C [Fd-3m], Be on C's site, charge -1, spin 1/2, about C3v symmetry, nucleus: C with 4 C at 1.50 to 1.55 Å, 1.5 Å from the atom with the most spin, mean of 3 alike by PBEsol on HSE06 geometries -> isotropic ¹³C hyperfine coupling a -6.54 MHz, axial ¹³C hyperfine coupling b (A∥ = a + 2b) 2.16 MHz, net spin on the atom (in its Voronoi cell) 0.011 electrons
4H-SiC, complex formed by Al at the Si position and antisite Si on the C sublattice (AlSi–SiC), 4H polytype, charge 0, spin 1/2, on the quasi-cubic site of C and the quasi-cubic site of Si, about C3v symmetry, nucleus: C with 3 Si at 1.85 to 1.87 Å and 1 Al at 1.93 Å, 3.14 Å from the atom with the most spin, mean of 3 alike by HSE06 hybrid DFT -> isotropic ¹³C hyperfine coupling a 22.7 MHz, axial ¹³C hyperfine coupling b (A∥ = a + 2b) 6.08 MHz, net spin on the atom (in its Voronoi cell) 0.060 electrons, net s spin on the atom (in its PAW sphere) 0.004 electrons, net p spin on the atom (in its PAW sphere) 0.032 electrons